| compound | space group | case | theory | calculated band gap [eV] |
|---|---|---|---|---|
| trigonal HfV₅ | P3̄m1 | at the lattice parameters of NbV₅ | hybrid DFT (HSE06) | 0.0 |